Computed values

Compound & System & Method & Remark & Segregation energy E_seg (zero: solute substituting in bulk TiSi2, negative: bound) [eV] \\
\hline
Ni_Si at the coincidence-site interface between C54 TiSi2(001) and 3C-SiC(111) terminated by Si & substituting on the most compressed Si site, one solute atom per 0.59 nm², matched at 3:7 surface cells, rotated by 10.7°, SiC strained by 1.6% and 1%, with a the shortest axis and c the longest & r2SCAN & not checked against measurements; an idealized interface, with no sites tried inside the SiC & -1.23 \\